Relaxed structures from a DFT study of Cl on O's site next to La on Zr's site in ZrO2 (P21/c); on the O site with 3 Zr at a mean 2.09 Å

They can include metastable forms, forms that only their symmetry keeps from distorting, and reference structures, such as a clean host or a free molecule. Many lattices were held, and may come from another functional. Learned potentials proposed many of the starting structures, and made any amorphous part.

A supercell with the defect (1 Cl, 1 La, 95 O and 47 Zr atoms, charge -1, net moment 1 μB), relaxed in HSE06:
144
Lattice="-4.2917 -10.4497 -5.2508 4.2917 -10.4497 5.2508 -11.1685 5.2249 5.2802" pbc="T T T"
Zr -3.382 -10.226 -3.73
O -4.952 -9.111 -2.757
O -4.514 -6.614 -2.536
O -4.432 -11.742 -2.396
O -2.529 -14.765 -1.818
O -2.61 -9.558 -1.831
O -7.831 -9.544 -1.765
O -2.766 -4.578 -1.805
Zr -6.074 -10.633 -1.515
Zr -6.084 -5.48 -1.534
Zr -3.79 -13.297 -1.064
Zr -3.815 -8.064 -1.103
Zr -8.995 -8.043 -1.073
O -2.077 -17.418 -0.833
O -7.229 -12.184 -0.829
O -2.076 -12.169 -0.792
O -12.387 -6.964 -0.797
O -7.268 -6.983 -0.77
O -2.057 -7.029 -0.809
O -0.207 -19.541 -0.141
O -5.399 -14.411 -0.081
O -0.204 -14.398 -0.13
O -10.552 -9.176 -0.093
O -5.391 -9.18 -0.114
O -0.214 -9.215 -0.108
O -10.564 -3.959 -0.102
O -5.761 -4.033 -0.027
O -10.084 -6.478 0.15
O -4.91 -6.547 0.127
O -4.935 -11.72 0.162
O -3.345 -3.59 0.678
O -3.068 -13.948 0.808
O -3.055 -8.743 0.807
O -13.346 -3.486 0.829
O -8.237 -8.701 0.858
O -8.312 -3.426 0.88
Zr -1.351 -18.057 1.095
Zr -6.48 -12.836 1.11
Zr -1.335 -12.831 1.087
Zr -11.65 -7.615 1.125
Zr -6.512 -7.62 1.113
Zr -1.329 -7.648 1.117
Zr -11.61 -2.401 1.127
Zr -6.52 -2.396 1.132
La -1.409 -2.519 1.196
Zr -4.269 -15.451 1.545
Zr 0.919 -15.472 1.525
Zr -9.397 -10.23 1.548
Zr -4.252 -10.236 1.534
Zr 0.95 -10.247 1.502
Zr 0.962 -5.051 1.527
Zr -4.287 0.237 1.542
Zr -4.316 -5.079 1.553
Zr -9.405 -5.001 1.558
O -2.575 -16.588 1.812
O -7.673 -11.324 1.827
O -2.562 -11.345 1.827
O -12.829 -6.098 1.842
O -7.677 -6.075 1.835
O -2.515 -6.119 1.825
O -7.696 -0.859 1.849
O -2.567 -0.706 1.837
O -0.807 -14.4 2.421
O -5.851 -14.321 2.524
O -10.949 -9.096 2.525
O -5.823 -9.115 2.517
O -0.627 -9.143 2.517
O -10.969 -3.879 2.543
O -5.849 1.359 2.522
O -5.822 -3.891 2.572
O -0.267 -11.843 2.712
O -0.532 -4.036 2.653
O -5.37 -17.017 2.759
O -10.476 -11.78 2.758
O -5.359 -11.796 2.773
O -10.512 -6.57 2.771
O -5.381 -6.593 2.76
O -0.184 -6.626 2.755
O -10.51 -1.349 2.777
O -5.363 -1.344 2.756
O -8.652 -14.794 3.44
O -3.547 -14.802 3.433
O -3.492 -9.566 3.439
O -3.437 -4.306 3.388
O 1.701 -9.654 3.467
O -8.655 -9.602 3.478
O -8.668 -4.369 3.504
O -8.636 0.902 3.453
Zr -6.929 -15.888 3.745
Cl 2.371 -12.59 3.74
Zr -6.904 -10.652 3.74
Zr -1.773 -10.684 3.721
Zr -1.746 -5.471 3.741
Zr -12.072 -5.442 3.749
Zr -12.113 -0.258 3.738
Zr -6.926 -0.203 3.731
Zr -12.041 -10.656 3.76
Zr -6.941 -5.442 3.76
Zr 0.093 -13.52 4.14
Zr -4.666 -2.834 4.147
Zr -4.689 -13.286 4.171
Zr -9.766 -13.223 4.184
Zr -9.822 -8.057 4.173
Zr -4.682 -8.065 4.164
Zr 0.495 -8.087 4.156
Zr -9.845 -2.822 4.193
Zr -9.836 2.403 4.163
O -8.069 -7.022 4.416
O -8.066 -12.186 4.457
O -2.97 -12.191 4.455
O -2.974 -6.954 4.456
O -8.105 -1.729 4.454
O -6.247 -9.165 5.145
O -1.105 -9.179 5.128
O -11.286 1.126 5.115
O -6.24 -3.946 5.154
O -10.904 4.079 5.282
O -10.921 -11.703 5.388
O -5.787 -11.694 5.394
O -0.669 -11.726 5.369
O -10.9 -6.498 5.393
O -5.759 -6.482 5.356
O -0.636 -6.503 5.369
O -10.934 -1.332 5.423
O -5.774 -1.256 5.372
O -3.908 -3.488 6.038
O -9.085 -8.671 6.127
O -3.926 -8.712 6.068
O 1.205 -8.688 6.06
O -9.107 -3.404 6.124
O -9.095 1.768 6.094
Zr -7.337 -2.367 6.334
Zr -7.349 -7.588 6.365
Zr -2.2 -7.62 6.351
Zr -5.064 -5.012 6.75
Zr -5.117 -10.213 6.802
O -8.361 -5.858 6.855
O -8.509 -11.326 7.041
O -3.365 -6.089 7.063
O -8.482 -0.853 7.079
O -6.659 -9.089 7.758
O -6.614 -3.818 7.759
O -6.145 -6.534 7.957
Zr -7.586 -5.223 8.899
